DFT-HSE06 predicts that the Ca(Ga)–Ge(Ga) complex in monoclinic Ga₂O₃ (charge +1, spin 1/2, on the Ga site with 4 O at a mean 1.84 Å and the Ga site with 6 O at a mean 2.00 Å, about C1 symmetry, nucleus: Ge with 4 O at 1.73 to 1.77 Å, part of the defect, 4.85 Å from the atom with the most spin) (remark: the isotropic part lacks core polarization) has a ⁷³Ge principal hyperfine coupling constant of smallest magnitude of 0.05 MHz, a ⁷³Ge A-tensor principal component (second largest in magnitude) of 0.12 MHz and a ⁷³Ge principal hyperfine coupling constant (largest in magnitude) of 0.13 MHz. PBEsol on rescaled r2SCAN geometries predicts that a free-standing 0.55 nm diameter [110] nanowire of W2N (I41/amd) (12 atoms per repeat, as W8N4) (remark: this method missed its lab check on elements' work functions; partly reconstructed from the ideal cut) has a work function of 4.19 eV. DFT-r2SCAN predicts that a Ga atom (bonded to 4 O; 3.98 Å from the defect) at interstitial H (charge -1; as a hydroxyl; nearest metals Ga at 2.3 Å, Ga at 2.4 Å, Ga at 2.4 Å, Zn at 2.7 Å and Ga at 3.1 Å) in amorphous gallium-zinc oxide (5:1 Ga:Zn) (remark: such values missed their lab check; a learned potential made the glass; metals trap two of the electrons; includes a lasting rearrangement of the glass; the sign means little, as η is near 1) has a ⁷¹Ga QCC (C_Q) of 16.1 MHz and a quadrupole asymmetry parameter η of 0.93. DFT-r2SCAN predicts that a single interstitial Ru atom in a-CaMgSi₂O₆ (charge: +2, configurational average over supercells) (remark: a learned potential made the glass) has a Bader charge of Ru at the start of migration of 1.11 e, an initial-state total magnetic moment for migration of 1 μB, a distance from Ru to its nearest atom at the start of migration of 2.07 Å and an initial-state strain energy of the glass matrix for migration of 3.62 eV. LAK with a full core hole on r2SCAN geometries predicts that the O atom (of those within 4 Å) whose 1s level changes most at an O vacancy (charge 0) in In-Ga-Zn oxide (amorphous, 2:1:1 metal atomic ratio) (remark: such values missed their lab check; a learned potential made the glass; some sites may ionize in a larger cell; some sites include a lasting rearrangement of the glass) has an O K-edge XAS centroid shift versus the same atom in the defect-free cell, averaged over 3 sites with 4 In neighbours of -0.03 eV and a shift of the O K-edge absorption centroid relative to the same atom without the defect, mean over the 3 sites bonded to 1 In, 1 Ga and 2 Zn of 0.01 eV. PBE0-D3(BJ)//ωB97X-D3(BJ) predicts that the gas-phase oxidative addition Ru(CH3)Cp(CO) + H2O → RuH(CH3)Cp(OH)(CO) (remark: the same calculation in ωB97M-V missed its lab check on transition metals' reaction enthalpies; the path may end in a higher isomer of the product) has a ΔH_rxn at 298 K of 11.8 kJ mol⁻¹. r2SCAN+rVV10 gives the band of the antisymmetric C-H stretch of CH3 bonded to C (6 modes per cell) at the reacting site after the step N-H* + Hf(NEtMe)4 → N-Hf(NEtMe)3* + HNEtMe on Si(100)-(2×1), with one NH2 and one H on each dimer, and every NH2 on the same side of the row (1.2 nm² cell) (remark: not checked against measurements; the product may have lower forms) a surface-normal component of the infrared intensity per cell of 26 km/mol. DD-RSH-CAM gives Re(Al) in GaAl₃P₄ (#215) (chemically ordered alloy) a minimum Re–P interatomic distance in charge state +2 of 2.30 Å, an off-center distance of the Re dopant, charge state +2 of 0.02 Å, a minimum Re–P interatomic distance in charge state +1 of 2.30 Å, an off-center distance of the Re dopant, charge state +1 of 0.01 Å, a minimum Re–P interatomic distance in charge state 0 of 2.30 Å and an off-center distance of the Re dopant, charge state 0 of 0.01 Å.